According to PBEsol, a thin (100)-oriented layer of Ir₂Ti₂Y (about 8 Å thick, orientation given in the ordered crystal's axes, with platinum in place of the outermost iridium) has an avg. NN distance r_NN of 2.561 Å, a thickness excluding van der Waals radii of 6.402 Å and a d_NN between a substituted site and the rest of the film of 2.428 Å.
According to r2SCAN+D3(BJ), a neutral I vacancy (V_I) (next to 1 Zr) in ZrCuI₆ [C2] (32-atom cell, μ_i = μ_i(pure element)) has a formation energy of 0.9 eV.
At the PBEsol level, the (1 0 1) face of Pt₃Co₄ [I4/mmm] (7.9 Å slab) shows a theoretical energy gap of 0.0 eV.
According to vdW-DF2, a neutral O vacancy (Vac_O) (site 4 of 5) in VBiSrO₅ [P1̄] (32-atom cell, μ_i = μ_i(pure element)) (remark: doubtful: it includes the strain energy of another functional's geometry) has a formation energy of 4.8 eV.